First-principles data

Calculations on Ca2PF [Pmmn] with rVV10 yield a volume of 21 Å³ per atom.
Calculations on Cs2Pb2O3 [I213] with r2SCAN yield a volume of 27 Å³ per atom.
Calculations on GeSi3 [Pmma] (+2% uniaxial strain along [100]) with LDA yield a volume of 21 Å³ per atom.
With HSE06, we obtain for GaAl3As3Sb [P3m1] a volume of 24 Å³ per atom.
With SG4, we obtain for WAl [P-6m2] a volume of 15 Å³ per atom.
With r2SCAN, we obtain for SrNi2Si2N [I4/mmm] (uniaxially strained by +3% along [100]) a volume of 15 Å³ per atom.
Calculations on Be2SnGeAs4 [I-4] with PET-OMat-S (machine-learned potential) yield a volume of 22 Å³ per atom.
Calculations on Co2RuSn [Fm-3m] with LDA yield a volume of 13 Å³ per atom.